Computed values

1. hafnium oxide (HfO₂), O PKA, monoclinic baddeleyite structure, axes a < b < c, β = 99°, bonded to 4 Hf, 192-atom cell at 0 K, kicked about 3° off the line of one of its bonds, towards that neighbour, 3° from pointing at a bonded neighbour, 53° from the c axis, on a line that passes 0.1 Å from the Hf atom 2.1 Å ahead: r2SCAN molecular dynamics (remark: this method missed its lab check in oxides; the pseudopotentials are a few % off in the closest collision) threshold displacement energy for any permanent damage 34.2 eV, displacement threshold energy E_d for creating a Frenkel pair of any atom 34.2 eV
2. aluminum oxide (Al₂O₃), Al PKA, corundum structure, bonded to 6 O, 190-atom cell at 0 K, kicked about 3° off the line of one of its bonds, away from that neighbour, 14° from pointing at a bonded neighbour, 61° from the c axis, on a line that passes 0.5 Å from the O atom 1.9 Å ahead: r2SCAN molecular dynamics (remark: this method missed its lab check in oxides) threshold displacement energy for any permanent damage 28.4 eV, displacement threshold energy E_d for creating a Frenkel pair of any atom 28.4 eV